Calculated properties

| Compound | Symmetry | System | Functional | Remark | Result | expt. |
|---|---|---|---|---|---|---|
| InAlPAs | R3m | (11-20) surface, 4.0 Å film | LDA | - | electron affinity χ 3.9 eV | - |
| rhombohedral Co3IrSi4 | R3 | - | PBEsol | - | stiffness matrix element C33 425.0 GPa; stiffness matrix element C44 105.8 GPa; Poisson's ratio (Hill) 0.311 | - |
| Cu2S (copper(I) sulfide) | - | (001) slab, film thickness ~8 Å | HSE06 | - | computed energy band gap 2.1 eV | - |
| ScInGa2O6 | P-3m1 | neutral Ga vacancy, 30-atom cell, from the pure elements | PBEsol | - | formation energy 9.6 eV | - |
| orthorhombic Cu4Fe2NiPt | Amm2 | - | revTPSS | doubtful: it includes the strain energy of another functional's geometry | enthalpy of formation 0.0 eV/atom | - |
| Ge3SiO8 | P2/m | neutral Ge vacancy (site 2 of 2), 48-atom cell | LDA | doubtful: the moment doesn't fit the electron count, so bands are partly filled on this k-mesh | computed maximum bandgap in the neighbourhood of the Fermi energy 1.963 eV; computed occupied-unoccupied gap 0.000 eV | - |
| monoclinic As3Bi2Br3In2 | Cm | - | PBE+D3(BJ) | - | mean interlayer spacing ⟨d⟩ 9.809 Å | - |
| hexagonal S2Se2TaW | P-6m2 | N at the S position, sublattice concentration 1/8 | PBE+D3(BJ) | - | average DOS within approximately ±0.4 eV of the Fermi level 0.425 states/eV per atom | - |
| trigonal SSeZn2 | P3m1 | neutral Se monovacancy (site 2 of 3), 36-atom supercell | PBEsol | - | mean radial displacement of the defect's first coordination shell (positive outward) -0.330 Å; maximum atomic displacement in the host lattice 0.501 Å | - |
| AlInN2 | - | (010) slab, thickness: approx. 12 Å, indexing: ordered cell, substitution: Y for outermost In | PBEsol | - | electron affinity χ 2.1 eV | - |
| fluorite-type nickel disilicide | - | (110) face, 7.6 Å thick film | PBE | - | electron work function 4.5 eV | NiSi2 (Fm-3m): work function 5.03 eV |
| Hf3ZrN4 | Imm2 | Pb substituting for Hf (site 1 of 2), 8.33% Pb | LDA | - | average DOS within approximately ±0.4 eV of the Fermi level 0.253 states/eV per atom | - |
| monoclinic Br2Cl2MnNi | C2/m | - | rVV10 | without LO-TO splitting | top zone-centre optical mode 235 cm⁻¹ | - |
| orthorhombic NbO8TaVW | Imm2 | - | rev-vdW-DF2+U | - | average DOS within approximately ±0.4 eV of the Fermi level 0.294 states/eV per atom | - |
| rhombohedral In2PSb | R3m | (11-20) face, 4.4 Å thick film | PBE | - | ionization potential 5.1 eV | - |
| monoclinic TiW4 | C2/m | - | AM05 | - | computed energy band gap 0.0 eV | - |